Crystal  Symmetry  System  Theory  Remark  Result  lab value
Y2Ge3N4O3  No. 113  -  r2SCAN+D3(BJ)  -  mean electron mass 0.53 electron masses  -
ScAg3AsPO8  No. 8  -  GGA-PBEsol  -  mean electron mass 0.49 electron masses  -
Mg4Sn3Ge3O16  No. 156  H_i^{0} defect, supercell size: 26 atoms, reference: pure elements  SevenNet-l3i5+D3(BJ) (machine-learned potential)  -  defect formation energy 0.29 eV  -
Sr2Pt3GaSi4  No. 21  -  GGA-PBEsol  -  density of states within about 0.4 eV of the Fermi level 0.371 states/eV per atom  -
Mg3V2O8  R-3m  (0001) surface, 4.6 Å film  HSEsol  -  calculated smallest direct gap 1.633 eV  bulk Mg3V2O8 (Cmce): optical gap = 3.85 eV (fundamental absorption boundary, optical absorption)
CaV2O5  No. 59  Ir_V defect, substituted fraction x = 1/8  LDA  -  net spin moment of the cell 0.042 μB; largest spin moment on one atom 0.896 μB  -
Y7Ni2Te2  Imm2  -  r²SCAN  -  density of states within about 0.4 eV of the Fermi level 0.829 states/eV per atom  -
Sc2TiAs3(110) slab  No. 139  10.6-Å-thick slab  r2SCAN+rVV10  -  density of states within about 0.2 eV of the Fermi level 0.393 states/eV per atom  -
MgBe3Te4  No. 215  -  GGA-PBEsol  -  mean electron mass 0.40 electron masses  -
In2GaTe2Se  No. 44  -  MS-PBEl  -  density of states within about 0.2 eV of the Fermi level 0.398 states/eV per atom  -
Y3Si(010) slab  No. 62  13.6-Å-thick slab  HSE12s  -  calculated band gap 0.00 eV  -
NaCd2GaO4  No. 121  O_i^{0} defect, supercell size: 40 atoms, reference: pure elements  r2SCAN+D3(BJ)  -  defect formation energy 1.26 eV  -
TaMo2B2  No. 127  Al_B defect, substituted fraction x = 1/12  GGA-PBEsol  -  density of states within about 0.4 eV of the Fermi level 0.440 states/eV per atom  -
Al5P2Sb3(11-20) slab  No. 160  4.2-Å-thick slab  HSE  -  surface energy 0.50 J/m²  -
Hf2Zr2CoRuSi4  No. 8  -  MACE-MPA-0 (machine-learned potential)  -  transverse speed of sound in a polycrystal 3.305 km/s; elastic Debye temperature 431.8 K  -
Hf2Ge  No. 140  Cr_Ge defect, substituted fraction x = 1/8  MS1  -  density of states within about 0.4 eV of the Fermi level 0.624 states/eV per atom; spin polarisation near the Fermi level 5.46 %; net spin moment of the cell 4.121 μB; largest spin moment on one atom 2.977 μB  -
InB3N4  P3m1  (11-20) surface, 5.5 Å film  r2SCAN+SOC  doubtful: the cells may differ in a second way, such as a distortion that only some of them made, so their differences needn't come from the stated change  ionization potential 5.20 eV  -
PdSnSe4  -  sheet  GGA-PBEsol  -  electron affinity 5.06 eV  -
KZrSe2F(010) slab  No. 11  5.7-Å-thick slab  HISS  -  ionization potential 5.52 eV  -
Au3Al2  No. 166  -  GGA-PBEsol  without LO-TO splitting  top optical phonon 315 cm⁻¹  -
Pd4Pt2AlIn  I4/mmm  -  SCAN+rVV10  -  calculated band gap 0.00 eV  -
Cr3CN  No. 63  -  GGA-PBEsol  -  bulk modulus 349 GPa  -
CoNiZn2(110) slab  No. 225  6.0-Å-thick slab  r²SCAN  -  density of states within about 0.2 eV of the Fermi level 0.501 states/eV per atom; spin polarisation near the Fermi level -12.88 %; largest spin moment on one atom 1.653 μB  -
Ni6In2C  No. 123  N_i^{0} defect, 36-atom supercell  LDA  doubtful: the cell's symmetry or starting geometry may have kept it from a lower structure  density of states within about 0.4 eV of the Fermi level 0.651 states/eV per atom  -